Q: What does rev-vdW-DF2 give for the band of the Si-N stretch of NH2 bonded to Si (mixed with the motion of the slab's own bonds; 4 modes per cell) at the reacting site after the step N-H* + HfCl4 → N-HfCl3* + HCl on NH2-functionalized (101) face of α-cristobalite SiO2 (4.9 groups/nm²) (cell covering 1.6 square nanometres) (remark: such values missed their lab check in r2SCAN+rVV10; one of several forms of this termination; the product may have lower forms)?
A: The intensity-weighted average harmonic wavenumber is 855 cm^-1.